Computed values

single Nb adatom at a close-packed step of Cu(100) by transition-state theory on RPBE with r2SCAN+rVV10's prefactor (remark: the same calculation in r2SCAN+rVV10 missed its lab check on barriers; the adatom is metastable, as it's lower once it enters or rearranges the surface; functionals disagree on its spin) → terrace site-to-site jump frequency per path at 25 °C 2000 s⁻¹, terrace site-to-site jump frequency per path at 100 °C 140000 s⁻¹, terrace site-to-site jump frequency per path at 250 °C 1.7e+07 s⁻¹, terrace site-to-site jump frequency per path at 400 °C 2.5e+08 s⁻¹
In-Zn-O in the amorphous phase (In:Zn at. ratio 1:5), O atom (bonded to 1 In and 3 Zn; 2.93 Å from the defect) at an O vacancy holding two H (charge 0; as two H on metals; the missing O was bonded to 2 In and 2 Zn; nearest metals Zn at 2.1 Å, Zn at 2.1 Å, In at 2.2 Å, In at 2.8 Å and Zn at 3.2 Å) by LAK on r2SCAN geometries (remark: such values missed their lab check; a learned potential made the glass) → C_Q (e²qQ/h) of ¹⁷O -3.09 MHz
a-In–Ga–Zn–O with cation ratio In:Ga:Zn = 1:3:6, mean spectrum of 64 random O atoms, defect-free, 1 eV broadening, energy scale calibrated to ZnO's measured peak by r2SCAN with half a core hole (remark: such values missed their lab check; a learned potential made the glass) → leading-edge position of the O K-edge XAS at σ<sub>abs</sub> = 0.25 Mb 532.10 eV, centre of gravity of the oxygen K-edge X-ray absorption spectrum over 528–548 eV 538.92 eV, O K-edge NEXAFS peak energy (sole peak) 537.5 eV
gas-phase abstraction Hf(N(CH<sub>3</sub>)<sub>2</sub>)4 + OH → Hf(CH<sub>3</sub>NCH<sub>2</sub>)(N(CH<sub>3</sub>)<sub>2</sub>)3 + H<sub>2</sub>O by ωB97M-V//ωB97X-D3(BJ) (remark: this method missed its lab check on transition metals' reaction enthalpies) → ΔH<sub>rxn</sub> at 298 K -118.2 kJ mol⁻¹, Δ<sub>r</sub>G(100 °C, 1 bar) -126.5 kJ mol⁻¹, Δ<sub>r</sub>G(200 °C, 1 bar) -129.3 kJ mol⁻¹, Δ<sub>r</sub>G(300 °C, 1 bar) -132.1 kJ mol⁻¹, Δ<sub>r</sub>G(400 °C, 1 bar) -135.1 kJ mol⁻¹
zinc-blende gallium(III) phosphide, Pd<sub>Ga</sub> defect, charge -3, atom: Ga with 4 P at 2.30 to 2.38 Å, 3.8 Å from the defect by r2SCAN ΔSCF (remark: such values missed their lab check, which had only other elements; one k-point can split like atoms by about 0.3 eV) → E<sub>B</sub>(Ga 2p) − E<sub>B</sub>(Ga 2p, perfect crystal) -1.07 eV, initial-state contribution to the Ga 2p core-level shift relative to the perfect crystal -1.01 eV, screening contribution to the Ga 2p binding-energy shift with respect to the pristine crystal -0.06 eV
an O vacancy with added NH near the interface of amorphous SiO2 on amorphous InGaZnO4 (model 2), 2.3 Å into the amorphous InGaZnO4 from interface 1 by HISS (remark: one site in one model; the defect moves or rebonds away from this site; an unsure charge correction; a lower structure may be missing; the passivant doesn't stay bonded at the defect; includes a wider rearrangement of the stack; not checked against measurements) → E<sub>b</sub> vs. free NH radical (E<sub>F</sub> = E<sub>VBM</sub> of a-InGaZnO<sub>4</sub>, positive if bound) 8.90 eV, NH binding energy E<sub>b</sub> (vs. free radical, positive = bound, E<sub>F</sub> at a-InGaZnO<sub>4</sub> midgap) 2.28 eV
In-Zn-O in the amorphous phase (In:Zn at. ratio 1:3), O atom (neighbours Zn at 1.91 Å (which has 3 O), Zn at 1.98 Å (4 O), Zn at 2.10 Å (4 O), In at 2.36 Å (5 O); 2.61 Å from the defect) at an O vacancy (charge 0; the missing O was bonded to 2 In and 2 Zn; nearest metals Zn at 1.8 Å, In at 2.2 Å, In at 2.2 Å, Zn at 2.4 Å and Zn at 3.1 Å) by DFT-r2SCAN (remark: not checked against measurements; a learned potential made the glass; it may ionize in a larger cell; with the core hole its sign may differ) → O 1s binding energy shift in the initial-state approximation, relative to the O mean in the pristine film 0.71 eV, O 1s BE shift (initial state only, same atom, defective minus pristine) 0.52 eV
a-In–Ga–Zn–O with cation ratio In:Ga:Zn = 2:3:1, In atom (with a share of the trapped electrons; neighbours O at 2.13, 2.13, 2.18 and 2.54 Å; nearest metal Ga at 2.62 Å; 1.84 Å from the defect) at an O vacancy holding one H (charge -1; as H on metal; the missing O was bonded to 1 In and 2 Ga; nearest metals Ga at 1.7 Å, In at 1.8 Å, Ga at 2.1 Å, Ga at 3.0 Å and Ga at 3.5 Å) by DFT-r2SCAN (remark: such values missed their lab check, which had only other elements; a learned potential made the glass; the structure isn't a minimum in HSE06; metals trap two of the electrons, and in HSE06 such forms are almost never as stable as charge +1; includes a lasting rearrangement of the glass) → indium-115 quadrupolar coupling C_Q -363 MHz, electric-field-gradient (EFG) asymmetry η 0.34
reaction H<sub>2</sub>* → 2 H* on Rh(111) precovered with 2.5 Me-amd per nm², 1.57 nm² cell, Me-amd: N,N'-dimethylacetamidinate by RPBE//rev-vdW-DF2 (remark: not checked against measurements; it may split as it lands) → energy of reaction with all species adsorbed separately -0.65 eV
Hf(cyclo[CCHCHCHCH])CpCl2 adsorbed on Hf/N-terminated HfN(100) by rev-vdW-DF2 (remark: this method missed its lab check) → ΔE<sub>f</sub> [Hf(s), CH<sub>4</sub>(g), HCl(g), H<sub>2</sub>(g) reference] 3.62 eV
In<sub>2</sub>O<sub>3</sub> in the amorphous phase, In atom (bonded to 6 O at 2.07 to 2.24 Å), defect-free, quenched sample 7 by LAK on r2SCAN geometries (remark: such values missed their lab check, which had only other elements; a learned potential made the glass) → indium-115 quadrupolar coupling C_Q 144 MHz
adsorbate-free β-phase Ga<sub>2</sub>O<sub>3</sub>(010), ordered monolayer of the thiol C10H5F17S (R-SH → RS* + H*, R = 1H,1H,2H,2H-perfluorodecyl, H* on a surface anion) by r2SCAN+rVV10 on rev-vdW-DF2 geometries (remark: this kind of calculation missed its lab check) → energetically most favourable coverage on a per-molecule basis, of 1.46 and 2.91 1.46 molecules/nm²